DFT results

According to HSE06, ZrCl (space group R-3m) (r2SCAN structure) (remark: without dispersion, so weakly bound layers or chains may lie too far apart; the lattice has imaginary phonons at 295 K in one or more functionals) has a mean Fermi velocity of 2.23 ×10⁵ m/s.
At the a collision-limit estimate on r²SCAN-D4//PBE0-D3(BJ) level, the gas-phase reaction Ba(OtBu)2 → Ba(OtBu) + OtBu (remark: not checked against measurements) shows a log10 of an upper bound on the high-pressure rate constant in s⁻¹ (200 °C) of -23.9, a log10 of an upper bound on the high-pressure rate constant in s⁻¹ (300 °C) of -16.5 and a log10 of an upper bound on the high-pressure rate constant in s⁻¹ (400 °C) of -11.4.
According to r2SCAN, an In atom (with a share of the trapped electrons; neighbours O at 2.21, 2.26, 2.39, 2.40 and 2.40 Å; nearest metal Ga at 3.07 Å; 1.78 Å from the defect) at an O vacancy (charge 0; the missing O was bonded to 3 In and 1 Zn; nearest metals Zn at 1.7 Å, In at 1.8 Å, In at 2.6 Å, In at 3.1 Å and In at 3.3 Å) in amorphous InGaZnO4 (cooled at 3 K/ps) (remark: such values missed their lab check, which had only other elements; a learned potential made the glass) has a quadrupole coupling C_Q of ¹¹⁵In of -208 MHz and a field-gradient asymmetry η of 0.48.
According to rev-vdW-DF2//r²SCAN+rVV10, the etch step (*O)2SiF2 + H2S(g) → (*O)SiF2(SH) + *OH (H2S breaking the Si-O back bond; once the site has reacted with 1 HF) on SiO2 (amorphous, OH surface density 4.1/nm²) (attack on the 1.61 Å bond of the Si with pre-reaction bonds to F (1.57, 1.58 Å) and O (1.60, 1.61 Å), in a cell of 1.45 nm²) (remark: not checked against measurements; one patch of a glass that a learned potential made; one site of one small amorphous model; the surface is metastable, as it has a lower form) has an adsorption energy before reaction (negative if bound) of -0.39 eV, a reaction energy (from the separated reactants to the product) of 0.23 eV and a reaction energy (from the separated reactants to the product, at the best site found) of 0.12 eV.
According to r²SCAN on HSE06 geometries, Hf-site Si in ordered Hf0.5Zr0.5O2 (space group Pc) (polar orthorhombic phase, Hf and Zr in alternate (001) planes, charge -1, spin 1/2, about C1 symmetry, nucleus: O with 1 Si at 1.70 Å, 1 Hf at 2.11 Å and 1 Zr at 2.26 Å, 1.7 Å from the atom with the most spin) (remark: in a test radical the isotropic part was over 25% off the all-electron value) has an isotropic ¹⁷O hyperfine coupling a of -52.8 MHz and an axial ¹⁷O hyperfine coupling b (A∥ = a + 2b) of -7.48 MHz.
At the r²SCAN+rVV10 level, the removal of one surface atom as Cu(g) on clean (111) surface of copper (surface unit cell of 0.66 nm²) (remark: not checked against measurements; an upper bound) shows a removal energy (at the easiest site found, with any ligands taken from the surface) of 5.08 eV.
According to harmonic transition-state theory on optB88-vdW//rev-vdW-DF2, the reaction CH3CHNC(CH3)NC(CH2)CH3* → CH3C(CH2)NC(CH3)NCCH3* + H* on Ni-terminated δ-Ni2Si(100) (axes b < a < c) (remark: the same calculation in rev-vdW-DF2 missed its lab check on barriers) has a log10 of the forward rate constant in s⁻¹ (200 °C) of 3.0, a log10 of the forward rate constant in s⁻¹ (300 °C) of 4.9, a log10 of the forward rate constant in s⁻¹ (400 °C) of 6.2, a log10 of the backward rate constant in s⁻¹ (300 °C, per site at unit coverages) of 8.5 and a log10 of the reaction probability per collision from the gas (300 °C) of 0.0.
According to ωB97X-D3(BJ), gaseous Pd(hfac)2 (name: bis(hexafluoroacetylacetonato)palladium) has a zero-point energy of 3.749 eV.
At the ωB97M-V//ωB97X-D3(BJ) level, the gas-phase dissociative electron attachment e⁻ + Ni(MeCp)(allyl) → Ni(allyl) + MeCp⁻ (remark: not checked against measurements) shows a thermochemical threshold energy at 0 K of 2.09 eV.
According to HSE06 (relaxed in HSE06), interstitial O in amorphous Ga-Zn oxide (Ga:Zn = 5:1) (at a site where it rests at charge 0 as a peroxide ion, with O bonded to Ga at 1.90 Å, Ga at 2.23 Å, Zn at 2.36 Å, and O bonded to Ga at 1.96 Å, Ga at 2.08 Å) (remark: a learned potential made the glass; not checked against measurements, and a related check on crystals missed; one site in one model) has an effective correlation energy U of -0.72 eV.
At the ωB97M-V//r²SCAN+rVV10 level, the reaction H* + H* → H2(g) (recombinative desorption) at two bonded surface atoms (Ga-H and As-H) on otherwise clean GaAs(111)A-2×2 (1.66 nm² cell) (remark: not checked against measurements) shows a reaction energy (to the separated products) of -0.07 eV, a reaction energy (to the adsorbed products, before desorption) of -0.14 eV and a desorption energy of the gaseous product of 0.07 eV.
According to RPBE, pseudomorphic Fe on Cu(111) (remark: the same calculation in r2SCAN+rVV10 missed its lab check on wetting) has an energy per atom to add monolayer 1 from the unstrained bulk metal (negative if it wets) of 0.56 eV, an energy per atom to add monolayer 2 from the unstrained bulk metal of 0.02 eV, an energy per atom to add monolayer 3 from the unstrained bulk metal of 0.09 eV, a change in surface energy from the first monolayer, against the bulk metal of 1.53 J/m², a binding energy per atom of the first monolayer against free atoms (positive if bound) of 3.71 eV and an energy per atom to bury the first monolayer under the substrate's top layer of -0.24 eV.
According to ωB97M-V//ωB97X-D3(BJ), the gas-phase ion-pair formation e⁻ + Ti(OEt)4 → Ti(OEt)3⁺ + OEt⁻ + e⁻ (remark: not checked against measurements) has a thermochemical threshold energy at 0 K of 8.89 eV.
According to RPBE//rev-vdW-DF2, the reaction Ta(NH3)Cl* → Ta(NH2)Cl* + H* on N-terminated ε-TaN(10-11) (remark: this method puts whole depositions too far uphill) has a reaction energy (each species adsorbed separately) of -1.38 eV.
At the HSE06 on r²SCAN geometries level, an O atom (bonded to 1 Ga and 2 Zn; 2.84 Å from the defect) at an O vacancy holding one H (charge +1; as H on metal; the missing O was bonded to 3 Ga; nearest metals Ga at 1.7 Å, Ga at 2.7 Å, Zn at 3.2 Å, Ga at 3.3 Å and Zn at 3.5 Å) in amorphous In-Ga-Zn oxide (In:Ga:Zn = 1:2:1) (remark: such values missed their lab check; a learned potential made the glass) shows a quadrupole coupling C_Q of ¹⁷O of 4.46 MHz.
According to r²SCAN+rVV10, the added Al atom (originally bonded to 5 F) carrying 2 PMe3 on alpha-AlF3 (01-12) slab with one surplus AlF3 formula unit on the surface (surface unit cell of 1.92 nm²) (remark: a state may be metastable) has a Bader charge of the Al atom of 2.51 e, a total Bader charge of the ligands of 0.25 e, an outward displacement of the Al atom of 0.74 Å, a length of the Al atom's shortest bond to the surface of 1.81 Å and a number of the Al atom's remaining bonds to the surface of 2.
According to rev-vdW-DF2//r²SCAN+rVV10, the reaction Hf(NEtMe)4 → Hf(NEtMe)3* + NEtMe* (Hf(NEtMe)4 = tetrakis(ethylmethylamido)hafnium) on clean ruthenium (0001) surface (1.01 nm² surface unit cell) (remark: r2SCAN+rVV10 missed its lab check on barriers; crowded by its periodic images) has an activation barrier (from the adsorbed state) of 0.78 eV and a transition-state energy (relative to the separated reactants) of -2.32 eV.
At the PBE0-D3(BJ)//ωB97X-D3(BJ) level, the gas-phase ion-pair formation e⁻ + Rh(C5Me5)(CO)2 → Rh(CO)2⁻ + C5Me5⁺ + e⁻ (remark: not checked against measurements) shows a thermochemical threshold energy at 0 K of 8.28 eV.
At the r2SCAN level, H segregated at the Σ9 (114)[1-10] symmetric tilt grain boundary in bcc Mo (area per solute atom of 0.84 nm²) (remark: this method missed its lab check) shows a segregation energy from an interstitial site in bulk Mo (negative if bound) (most stable site) of -0.89 eV.
At the HSE06 level, Hf-site Fe in monoclinic HfO2 (charge -1, spin 5/2, about C1 symmetry, nucleus: Fe with 6 O at 1.96 to 2.30 Å, part of the defect and with the most spin) shows a net spin on the atom (in its Voronoi cell) of 4.311 electrons, a net s spin on the atom (in its PAW sphere) of 0.013 electrons, a net p spin on the atom (in its PAW sphere) of 0.023 electrons and a net d spin on the atom (in its PAW sphere) of 4.223 electrons.
At the PBE0-D3(BJ)//ωB97X-D3(BJ) level, the gas-phase dissociative ionization e⁻ + MgCp(NCO) → MgCp⁺ + NCO + 2 e⁻ (remark: not checked against measurements) shows a thermochemical threshold energy at 0 K of 11.35 eV.
According to PBEsol, Ni substituting for Si at the (111) twin boundary in MnP-type NiSi (one antisite atom per 1.14 nm²) (remark: not checked against measurements; a lower, rearranged form isn't counted; the cut leaves faces that lie above the crystal's plain ones) has a Rice-Wang change in the work of separation per antisite atom (negative if embrittling) (antisite atom at its most stable site on either fracture surface) of 0.65 eV.
At the rev-vdW-DF2 level, AlCl3 on the bare tungsten (110) surface (not dissociated, surface concentration 0.88E14 cm-2) (remark: the same calculation in r2SCAN+rVV10 missed its lab check; counts from the monomer, though the vapour can be largely dimers; at best metastable, as a reacted form is lower in r2SCAN+rVV10) shows an adsorption energy (negative if bound) of -2.45 eV.
At the RPBE on r²SCAN+rVV10 geometries level, a shorted capacitor of wurtzite Al0.67Sc0.33N (0001) between Ti-ended TiN(111) electrodes (8 cation planes thick, ordered alloy with zigzag chains of the rarer cation, rock-salt TiN strained to fit the film, abrupt single-domain model, with 1 N added for each outermost cation at its top interface, polarized toward the top interface) (remark: not checked against measurements; the electrode is strained by up to 5.6%) shows a shift of the top interface's electron barrier from the stoichiometric interface's of 0.21 eV.